PET-OMAD-S+D3(BJ) (machine-learned potential) gives Mg3S2Se in Imm2 a mean atomic volume of 23.0 Å3/atom.
PET-MAD-S 1.6+D3(BJ) (machine-learned potential) predicts that ordered Hf0.5Ti0.5S2 in I-4, no. 82 has a softest optical mode frequency at q = 0 (negative if unstable) of 81.28 1/cm.
AM05 gives Pd in Fm-3m (remark: doubtful: it includes the strain energy of another functional's geometry) a total energy with respect to the body-centered cubic phase of -56.58 meV per atom.
PET-OMat-S (machine-learned potential) predicts that Hf2VGe2 in P4/mbm, no. 127 has a mean atomic volume of 17.4 Å3/atom.